Computed values

We ran transition-state theory on rev-vdW-DF2//r²SCAN+rVV10 on the reaction Hf(NMe2)4 → C8H23HfN4* + H* (by C-H scission, on the surface's metal atoms; Hf(NMe2)4 = tetrakis(dimethylamido)hafnium) at a full inhibitor layer of aniline (bound by aniline → C6H6N* + ½ H2; 3.9 per nm²), less one molecule per cell, on distorted cubic TaN(100), bare (10 Pa gas pressure, 1.54 nm² cell) (remark: not checked against measurements; from a constrained structure, not a true saddle; its electronic state is in doubt; the ideal slab's distortion is peculiar to this cell; with estimated vibrations) and found that its E_a(from adsorbed state, 250 °C) in the Arrhenius rate law is 1.20 eV, its log10[k(250 °C)/s⁻¹] for the adsorbed precursor state reacting is -5.0, its log10 of the backward rate constant (s⁻¹) at 250 °C is -6.7 and its log10 of the reactive sticking probability at 250 °C is -17.2.

When H2O adsorbed on a full inhibitor layer of (diethylamino)trimethylsilane (bound by SiMe3(NEt2) → SiC7H18N* + ½ H2; 1.9 per nm²) on clean ruthenium (0001) surface (10 Pa gas pressure, 1.57 nm² cell) is calculated with transition-state theory on r²SCAN+rVV10 (remark: this method missed its lab check on layers' densities and losses; includes a rearrangement of the surface), the log10 of the equilibrium fractional coverage by the intact molecule at 250 °C, ignoring reactions is -10.0.

We ran transition-state theory on optB88-vdW//r²SCAN+rVV10 on H2 adsorbed on a full inhibitor layer of ethanol (bound by EtOH + OH* → C2H5O* + H2O; 3.4 per nm²) on amorphous MoO3 with an OH density of 4.1 nm⁻², as a model of native Mo oxide (10 Pa gas pressure, 1.46 nm² cell) (remark: r2SCAN+rVV10 missed its lab check on layers' densities and losses; one patch of a glass that a learned potential made) and found that its log10 of the equilibrium fractional coverage by the intact molecule at 250 °C, ignoring reactions is -7.9.

We ran r²SCAN+rVV10 on the reaction MoO2Cl2 → MoO2Cl(H)* + Cl* (addition of the surface's O-H to its oxo ligand, with what it took from the surface in brackets, in which further bonds part too) on monoclinic HfO2(001) after amination to coverages of 3.8 nm⁻² bridging NH2 and 3.8 nm⁻² bridging OH (1.06 nm² periodic slab model) (remark: this method missed its lab check on barriers; a lower path may exist; the saddle may be that of another motion; the slab has a lower form) and found that its surface reaction barrier starting from the adsorbed state is 1.23 eV and its transition-state level, with the zero of energy at the separated reactants is -0.69 eV.

When the reaction [CHO2]* + Mo(CO)6 → [CHO2]Mo(CO)5* + CO at a full inhibitor layer of HCOOH (bound by HCOOH → CHO2* + ½ H2; 5.6 per nm²) on bare TiN(100) surface (1.78 nm² periodic slab model) is calculated with optB88-vdW//r²SCAN+rVV10 (remark: not checked against measurements), the reaction energy with the products still adsorbed, referenced to the separated reactants is 0.68 eV and the ΔE, separated reactants → separated products is 0.95 eV.

We ran optB88-vdW//r²SCAN+rVV10 on H2 adsorbed on hydroxylated monoclinic ZrO2(-111), with 4.5 bridging OH per nm², carrying the product of O-H* + MoCp2H2 → O-MoH2(C5H5)* + CpH (1.33 nm² periodic slab model) (remark: not checked against measurements) and found that its adsorption energy of the intact molecule, negative when bound is -0.15 eV.

When the reaction O-H* + Mn(EtCp)2 → O-Mn(EtCp)* + EtCpH (Mn(EtCp)2 = bis(ethylcyclopentadienyl)manganese) on amorphous SiO2 with 4.1 OH per nm² (1.45 nm² cell) is calculated with ωB97M-V//r²SCAN+rVV10 (remark: not checked against measurements; one patch of a glass that a learned potential made; the slab has a lower form), the energy of desorption of the volatile product is 1.30 eV.

When the reaction Si-H* + Si3H8 → Si-SiH3* + SiH3(SiH3) on Si(110):H with one Si–H bond per top-layer atom (1.25 nm² periodic slab model) is calculated with r²SCAN+rVV10 (remark: not checked against measurements), the reaction energy with the products still adsorbed, referenced to the separated reactants is -0.33 eV, the ΔE, separated reactants → separated products is -0.14 eV and the energy of desorption of the volatile product is 0.19 eV.

When the reaction C9H22NO3Si* → C9H20O3Si + NH2* at a full inhibitor layer of (3-aminopropyl)triethoxysilane (bound by APTES → SiC9H22NO3* + H*; 1.7 per nm²) on amorphous Si3N4 with 4.3×10¹⁴ cm⁻² NH2 and 4.3×10¹⁴ cm⁻² NH (1.16 nm² periodic slab model) is calculated with transition-state theory on rev-vdW-DF2//r²SCAN+rVV10 (remark: r2SCAN+rVV10 missed its lab check on layers' densities and losses; its edge-sharing tetrahedra may be unusually reactive; one patch of a glass that a learned potential made; the slab has a lower form), the Arrhenius E_a of the forward reaction at 250 °C is 2.63 eV, the base-10 logarithm of the forward rate constant in s⁻¹ at 250 °C is -12.8, the log10 of the backward rate constant (s⁻¹) at 250 °C is -9.6, the E_a,des of the gaseous product at 250 °C (Arrhenius) is 0.95 eV and the log10[k_des(product) (s⁻¹)] at 250 °C is 10.6.

When the reaction C5H9O2* → C4H9* + CO2 at a full inhibitor layer of pivalic acid (bound by tBuCOOH → C5H9O2* + ½ H2; 3.4 per nm²) on clean copper (111) surface (1.48 nm² periodic slab model) is calculated with RPBE//r²SCAN+rVV10 (remark: r2SCAN+rVV10 missed its lab check on layers' densities and losses), the reaction barrier is 3.31 eV and the energy of reaction to the separated products is 0.39 eV.

When H2 adsorbed on Cu2O(100) with 5.6 bridging OH per nm² (a model of copper's native oxide), carrying the product of Mo(cht)(CO)3 → Mo(cht)(CO)2* + CO (1.43 nm² periodic slab model) is calculated with rev-vdW-DF2//r²SCAN+rVV10 (remark: not checked against measurements; the reference surface relaxed to a lower form), the adsorption energy of the intact molecule, negative when bound is -0.09 eV.

When MoCl5 adsorbed on a full inhibitor layer of benzenethiol (bound by PhSH → C6H5S* + ½ H2; 2.0 per nm²), less one molecule per cell, on clean molybdenum (110) surface (10 Pa gas pressure, 1.54 nm² cell) is calculated with transition-state theory on optB88-vdW//r²SCAN+rVV10 (remark: not checked against measurements; its electronic state is in doubt; with estimated vibrations), the log10 of the equilibrium fractional coverage by the intact molecule at 400 °C, ignoring reactions is 0.0.

We ran transition-state theory on r²SCAN+rVV10 on the reaction Ru(C5H5)* + H2 → RuH(C5H5)* + H* (with that H on an atom that held the fragment) on a-Al2O3 (7.2 OH nm⁻²) holding the O-Ru(C5H5)* left by the reaction of bis(cyclopentadienyl)ruthenium with O-H*, which releases cyclopentadiene (10 Pa gas pressure, 1.11 nm² cell) (remark: not checked against measurements; a bond of the adsorbed molecule is much longer than in the gas; one patch of a glass that a learned potential made; the slab has a lower form) and found that its E_a(from adsorbed state, 250 °C) in the Arrhenius rate law is 0.98 eV, its log10 A (s⁻¹), reaction from the adsorbed state, 250 °C is 13.2, its log10[k(250 °C)/s⁻¹] for the adsorbed precursor state reacting is 3.7 and its log10 of the forward rate per site in s⁻¹ at 250 °C, ignoring the reverse reaction is -5.6.

When the reaction C2H3O2* + H2 → AcOH + H* at a full inhibitor layer of acetic acid (bound by AcOH → C2H3O2* + H*; 3.2 per nm²) on clean C54-TiSi2(001) (1.57 nm² periodic slab model) is calculated with optB88-vdW//r²SCAN+rVV10 (remark: r2SCAN+rVV10 missed its lab check on layers' densities and losses; other bonds change too; the slab has a lower form), the reaction energy with the products still adsorbed, referenced to the separated reactants is 0.72 eV, the ΔE, separated reactants → separated products is 1.64 eV and the energy of desorption of the volatile product is 0.92 eV.

We ran transition-state theory on rev-vdW-DF2//r²SCAN+rVV10 on the reaction [C5H7O2]* + Ru(EtCp)2 → EtCp* + [C5H7O2]Ru(EtCp)* (Ru(EtCp)2 = bis(ethylcyclopentadienyl)ruthenium) at a full inhibitor layer of acetylacetone (enol) (bound by Hacac + OH* → C5H7O2* + H2O; 2.5 per nm²), less one molecule per cell, on Ru(0001) surface covered by disordered RuO2 with 3.8 OH/nm² (Ru native-oxide model) (10 Pa gas pressure, 1.57 nm² cell) (remark: not checked against measurements; from a constrained structure, not a true saddle; its electronic state is in doubt; one patch of a glass that a learned potential made; the final products' energy is unknown; with estimated vibrations) and found that its lg(r_net / s⁻¹) per site, competing pathways excluded, T = 150 °C is -32.7, its lg(r_net / s⁻¹) per site, competing pathways excluded, T = 250 °C is -26.6 and its lg(r_net / s⁻¹) per site, competing pathways excluded, T = 350 °C is -22.5.

We ran transition-state theory on rev-vdW-DF2//r²SCAN+rVV10 on the reaction C5H14NSi* + H2O → SiMe3(NMe2) + OH* at a full inhibitor layer of (dimethylamino)trimethylsilane (bound by SiMe3(NMe2) → SiC5H14N* + ½ H2; 2.0 per nm²) on clean cobalt (0001) surface (10 Pa gas pressure, 1.47 nm² cell) (remark: r2SCAN+rVV10 missed its lab check on layers' densities and losses) and found that its lg(r_net / s⁻¹) per site, competing pathways excluded, T = 150 °C is -2.0, its lg(r_net / s⁻¹) per site, competing pathways excluded, T = 250 °C is -1.3, its lg(r_net / s⁻¹) per site, competing pathways excluded, T = 350 °C is -0.8 and its lg(r_net / s⁻¹) per site, competing pathways excluded, T = 450 °C is -0.4.

When the reaction Si-H* + SiCl4 → Si-Cl* + SiHCl3 on Si0.5Ge0.5(100)-(2×1), with one H on each dimer atom (1.22 nm² cell) is calculated with r²SCAN+rVV10 (remark: one random arrangement of the alloy), the Si-Cl distance of the bond formed in the reaction, in the product geometry is 2.08 Å.

We ran transition-state theory on rev-vdW-DF2//r²SCAN+rVV10 on the reaction [C6H6N]* + WF6 → F* + [C6H6N]WF5* at a full inhibitor layer of aniline (bound by aniline → C6H6N* + ½ H2; 2.7 per nm²) on clean tungsten (110) surface (10 Pa gas pressure, 1.48 nm² cell) (remark: not checked against measurements; from a constrained structure, not a true saddle; the adsorbed precursor is ionized, so this holds only at about one per cell; with estimated vibrations) and found that its E_a(from adsorbed state, 400 °C) in the Arrhenius rate law is 1.28 eV, its log10[k(400 °C)/s⁻¹] for the adsorbed precursor state reacting is 2.6 and its log10 of the forward rate per site in s⁻¹ at 400 °C, ignoring the reverse reaction is -2.5.